{"formula": "HgCoC4N4Se4", "sg": "I-4", "case": "under biaxial strain of -0.8% in the (001) plane", "xc": "HISS", "maximum spin magnetic moment on a single atom [μ_B]": 2.620}
{"formula": "VBPO", "sg": "P4/nmm", "xc": "HSE06", "maximum spin magnetic moment on a single atom [μ_B]": 2.271}